{"formula": "monoclinic HfO₂", "case": "Zr incorporated on the Hf sublattice next to Zr incorporated on the Hf sublattice, total spin moment of 0 μB in the 0 charge state and 1 μB in the -1 charge state", "xc": "HSE06", "offset ΔQ of the potential energy curve minima for charge states 0 and -1 [amu^½ Å]": 1.94, "largest atomic displacement between the 0 and -1 charge states [angstrom]": 0.17}
{"formula": "Ti-site co-substituted α-PbO₂-type TiO₂ (4 Mg + 8 Sb, 12-f.u. cell)", "case": "lowest-energy configuration found, zero stress", "xc": "PBEsol", "remark": "the same calculation in r2SCAN+rVV10 missed its lab check; these methods wrongly put other TiO2 phases below rutile; the α-PbO2-type cell's phonons weren't tested", "total energy with respect to the rutile phase [meV per formula unit]": 158.3}
{"formula": "Si(111) with CH₃ chemisorbed on all top-layer Si atoms, one per atom", "case": "surface Si atom (bonded to 3 Si, and to F of the adsorbate; 2.0 Å below the adsorbate-free surface's top heavy atom) beside reacted XeF2 (split into Xe (with no bond to the surface), CH3F (with CH3 from the slab, with no bond to the surface) and F (on Si)), coverage 0.87 × 10¹⁴ cm⁻²", "xc": "r2SCAN+rVV10", "remark": "other products may be lower", "d(Si–Si) [angstrom]": 2.35, "Si–F(ads) bond length [angstrom]": 1.64}
{"formula": "amorphous SiO₂ with OH (rearranged, 0.7 HCl adsorbed per nm²)", "case": "periodic surface cell, 1.45 nm² in area", "xc": "r2SCAN+rVV10", "remark": "a rebuilt layer, which a real surface needn't reach; one patch of a glass that a learned potential made", "mean net atomic charge (Bader) before modification, surface O that gains 1 added H neighbours [e]": -1.69, "mean Bader charge of surface O bonded to 1 added H, after modification [e]": -1.46, "average backbond length to Si before the modification for surface O bound to 1 of the added H (intact backbonds only) [angstrom]": 1.637, "final mean length of surviving O–Si back bonds at surface O coordinated by 1 added H [angstrom]": 1.629}
{"formula": "amorphous oxide with a metal composition of In:Ga:Zn = 3:1:1", "case": "O atom (bonded to 2 In, 1 Ga and 1 Zn; 2.35 Å from the defect) at an O vacancy holding one H (charge -1; as H on metal; the missing O was bonded to 3 In and 1 Ga; nearest metals Ga at 1.6 Å, In at 1.8 Å, In at 2.3 Å, In at 2.7 Å and In at 3.4 Å)", "xc": "LAK on r2SCAN geometries", "remark": "such values missed their lab check; a learned potential made the glass; metals trap two of the electrons, and in HSE06 such forms are almost never as stable as charge +1", "¹⁷O QCC (C_Q) [MHz]": 1.48}
{"formula": "shorted metal-ferroelectric-metal structure of Pca2_1 Hf₀.₅Zr₀.₅O₂(001) with Ti-terminated TiN(111) as top and bottom electrodes", "case": "8 cation planes thick, ordered alloy, rock-salt TiN strained to fit the film, abrupt single-domain model, polarization counted from cubic fluorite, polarized from bottom to top, with one O moved from the film's outermost layer into the electrode at the top interface, one per 79 Å², neutral cell, planes counted from the interface that the polarization points away from", "xc": "r2SCAN+rVV10", "remark": "not checked against measurements; an electrode reconstructed; the defect may be spread over several sites; the film became distorted at an interface", "out-of-plane component of the cation–anion relative polar displacement for cation layer 2 [angstrom]": 0.27, "out-of-plane component of the cation–anion relative polar displacement for cation layer 3 [angstrom]": 0.27, "out-of-plane component of the cation–anion relative polar displacement for cation layer 4 [angstrom]": 0.28, "out-of-plane component of the cation–anion relative polar displacement for cation layer 5 [angstrom]": 0.28, "out-of-plane component of the cation–anion relative polar displacement for cation layer 6 [angstrom]": 0.27, "out-of-plane component of the cation–anion relative polar displacement for cation layer 7 [angstrom]": 0.18}
{"formula": "N₂O* → NO* + N* on Ru(0001) precovered with 2.9 CH₂CHCH₂/nm²", "case": "slab area 1.02 × 10⁻¹⁴ cm² per cell", "xc": "rev-vdW-DF2", "remark": "this method missed its lab check on clean surfaces' barriers; the clean surface's value is doubtful", "transition-state energy relative to that on the clean surface, both referenced to the gas phase [eV]": -0.23}
{"formula": "amorphous phase of Y₂O₃", "case": "reaction Y-O + NH3 → Y-NH2 + H-O of one molecule with one Y-O bond, one representative bond of length 2.44 Å between the attacked Y (bound to 6 O) and the departing O (bound to 4 Y, at 100°, 106° and 142° to the bond)", "xc": "PBE0-D3(BJ) on r2SCAN+rVV10 geometries", "remark": "not checked against measurements; a learned potential made the glass; other bonds change too; the search is unsure in glasses with a metal; counted from a lower form of the glass", "energy of the pre-reaction complex relative to the gas-phase molecule and the bare glass [eV]": -0.13}
{"formula": "Be at the Σ3 (111)[1-10] symmetric tilt grain boundary in fcc Cu", "case": "substituting for Cu 2.1 Å from the boundary plane, one solute atom per 0.66 nm²", "xc": "r²SCAN", "remark": "this method missed its lab check", "segregation energy ΔE_seg from a bulk Cu substitutional site (negative if bound) [eV]": 0.01}
{"formula": "luzonite AlAs₄Ga₃", "case": "Fe incorporated on the Al sublattice, atomically ordered alloy", "xc": "HSE06", "remark": "less sure for a partly filled d or f shell; this method missed its lab check", "transition level ε(0/−1) measured from the VBM [eV]": 0.48, "transition level ε(0/−1) measured down from the CBM [eV]": 1.19}
{"formula": "amorphous oxide with a metal composition of In:Ga:Zn = 1:4:1", "case": "Ga atom (bonded to 4 O; to 5 O without the defect; 2.31 Å from the defect) at an O vacancy with one H 3.1 Å away (charge -1; as H on metal; the missing O was bonded to 3 Ga; the metals nearest to the vacant site are Ga at 1.6 Å, Ga at 2.3 Å, Ga at 2.6 Å, Ga at 3.0 Å and Zn at 3.2 Å)", "xc": "r²SCAN", "remark": "such values missed their lab check; a learned potential made the glass; it may ionize in a larger cell; metals trap two of the electrons, and in HSE06 such forms are almost never as stable as charge +1; includes a lasting rearrangement of the glass", "nuclear quadrupole coupling constant C_Q of ⁷¹Ga [MHz]": 21.9, "η_Q": 0.44}
{"formula": "4H-CSi", "case": "Cd incorporated on the C sublattice, 4H phase, C h-site, charge q = 0, 2 unpaired spins, defect density 1e20 cm⁻³", "xc": "PBEsol (partly with r2SCAN force constants) + T-matrix and Boltzmann transport", "remark": "the same calculation in r2SCAN missed its lab check; leaves out scattering by the defect's spin or reorientation; from a small supercell, whose images affect the defect strongly", "in-plane (⊥ c) lattice thermal conductivity at room temperature [W/m·K]": 115, "phonon thermal conductivity parallel to the c-axis at room temperature [W/m·K]": 110}
{"formula": "hexagonal La₂O₃", "sg": "P3̄m1", "case": "N incorporated on the O sublattice, total spin moment of 0 μB in the +5 charge state and 1 μB in the +4 charge state", "xc": "DD-r2SCAN", "remark": "an unsure charge correction", "transition level ε(+5/+4) measured from the VBM [eV]": 1.30, "transition level ε(+5/+4) measured down from the CBM [eV]": 4.73}
{"formula": "silicon dangling bond with two Si neighbors and one O neighbor, near the interface between Si(001) and Al₂O₃", "case": "0.6 Å into the Si from interface 1, the upper (001) face of Si against Al2O3, total charge -1, reaction: Si-H → H in one of that atom's back bonds", "xc": "HSE06 + transition-state theory with a kT/h prefactor", "remark": "one path at one site in one model; a carrier stays in the bands, so the reacting atoms have another charge; this method missed its lab check", "log10 of the forward rate constant (s⁻¹) from the ZPE-corrected barrier at 125 °C": -12.5, "log10 of the forward rate constant (s⁻¹) from the ZPE-corrected barrier at 400 °C": -1.9}
{"formula": "TiN", "sg": "Fm-3m", "case": "Sb migration by the vacancy mechanism, on Ti's site, paired with a vacancy of Ti, rich limits set by the pure elements or spontaneous vacancies, ignoring other compounds", "xc": "r²SCAN", "remark": "this method missed its lab check; diffusion in real samples may be far faster", "E_a for diffusion, equilibrium c_v, Ti-rich [eV]": 5.60, "E_a for diffusion, equilibrium c_v, N-rich [eV]": 3.39}
{"formula": "SiF₃I adsorbate on Mo₅Si₃(110), Si-terminated", "xc": "optB88-vdW//rev-vdW-DF2", "remark": "the same calculation in rev-vdW-DF2 missed its lab check on binding energies", "adsorption free energy in the harmonic approximation at 200 °C and 10 Pa [eV]": 0.81, "adsorption free energy in the harmonic approximation at 300 °C and 10 Pa [eV]": 1.05, "adsorption free energy in the harmonic approximation at 400 °C and 10 Pa [eV]": 1.29}
{"formula": "amorphous In2O3", "case": "In atom (bonded to 6 O at 2.10 to 2.49 Å), defect-free, quenched sample 5", "xc": "HSE06 on r2SCAN geometries", "remark": "such values missed their lab check, which had only other elements; a learned potential made the glass", "¹¹⁵In quadrupolar coupling constant C_Q [MHz]": -190}
{"formula": "the reaction WOF4* → WF4* + O* on Si-terminated tetragonal WSi2(112) precovered with 5.6 I per nm²", "case": "1.24 nm² cell", "xc": "harmonic transition-state theory on RPBE//rev-vdW-DF2", "remark": "the surface itself rearranges; the layer has a lower arrangement that the search missed; the layer rearranges into a higher form than its reference, and a lower one may exist; may include a further rebuilding of the surface; DFT didn't follow the whole path; may be too fast, as any rise to the separated fragments isn't counted; the reactant is unbound in this method, so this means little", "log10 k_fwd (s⁻¹) at 200 °C": -29.1, "log10 k_fwd (s⁻¹) at 300 °C": -22.0, "log10 k_fwd (s⁻¹) at 400 °C": -16.9}
{"formula": "Ir", "sg": "Fm-3m", "case": "cleavage through a sheet of interstitial B in the (111) plane, 3.91 B per nm² or 1 per 4 primitive cells of the plane, neutral cell, cut between atomic planes 2.22 Å apart", "xc": "r²SCAN", "decohesion energy without relaxation at a separation of 0.25 Å beyond the equilibrium interplanar spacing [J/m2]": 0.469, "decohesion energy without relaxation at a separation of 0.45 Å beyond the equilibrium interplanar spacing [J/m2]": 1.150, "decohesion energy without relaxation at a separation of 0.65 Å beyond the equilibrium interplanar spacing [J/m2]": 1.855, "decohesion energy without relaxation at a separation of 0.9 Å beyond the equilibrium interplanar spacing [J/m2]": 2.621, "decohesion energy without relaxation at a separation of 1.4 Å beyond the equilibrium interplanar spacing [J/m2]": 3.622, "decohesion energy without relaxation at a separation of 2.2 Å beyond the equilibrium interplanar spacing [J/m2]": 4.255}
{"formula": "baddeleyite (O₂Zr)", "case": "Ti incorporated on the Zr sublattice next to an O-site vacancy, charge +2, on the O site with 3 Zr at 2.05 to 2.16 Å, atom: Ti with 6 O at 1.89 to 2.27 Å, part of the defect", "xc": "r2SCAN ΔSCF", "remark": "such values missed their lab check, which had only other elements", "Ti 2p core-level shift with respect to Ti_Zr in the 0 charge state [eV]": 0.33, "initial-state Ti 2p binding-energy shift with respect to the Ti_Zr defect with charge 0 [eV]": 0.25, "final-state component of the Ti 2p CLS (vs. Ti_Zr with q = 0) [eV]": 0.08}
{"formula": "monoclinic Ga₂O₃", "case": "Os incorporated on the Ga sublattice, charge +2, spin 3/2, on the Ga site with 6 O at a mean 2.00 Å, about Cs symmetry, nucleus: Os with 6 O at 1.92 to 2.00 Å, part of the defect and with the most spin", "xc": "DD-PBE0 on HSE06 geometries", "remark": "transition-metal guests' couplings missed their lab check; much of the isotropic part may be the PAW potential's error; the PAW potential made test molecules' isotropic parts too large; the orbital term is left out, and may be large; the isotropic part lacks core polarization", "A_iso(¹⁸⁹Os) [MHz]": -355}
{"formula": "OH-terminated amorphous Al₂O₃ (7.2 OH nm⁻²)", "case": "band of the O-H stretch of OH bonded to two Al (the higher in wavenumber of 2 such; one mode per cell), computational cell 1.1 nm² in area", "xc": "rev-vdW-DF2", "remark": "not checked against measurements; one small patch, and a learned potential made the glass", "IR band intensity per simulation cell (electric field along the surface normal) [km/mol]": 27}
{"formula": "HfO₄Zr", "sg": "Pc", "case": "Si incorporated on the Hf sublattice next to an O-site vacancy, O site, 2 Hf + 1 Zr neighbours at a mean 2.11 Å, net moment 0 μB at charge 0 and 1 μB at charge -1, metastable form at charge 0", "xc": "HSE06", "offset ΔQ of the potential energy curve minima for charge states 0 and -1 [amu^½ Å]": 4.56, "largest atomic displacement between the 0 and -1 charge states [angstrom]": 0.62}
{"formula": "a-InGaO (In:Ga = 1:2)", "case": "O atom (neighbours Ga at 1.83 Å (which has 4 O), In at 2.12 Å (5 O), In at 2.17 Å (5 O); 2.51 Å from the defect) at an O vacancy holding one H (charge +1; as H on metal; the missing O was bonded to 2 In and 1 Ga; nearest metals Ga at 1.7 Å, In at 2.1 Å, In at 2.3 Å, Ga at 3.4 Å and Ga at 3.5 Å)", "xc": "LAK on r2SCAN geometries", "remark": "such values missed their lab check; a learned potential made the glass", "¹⁷O QCC (C_Q) [MHz]": 6.00, "η_Q": 0.19}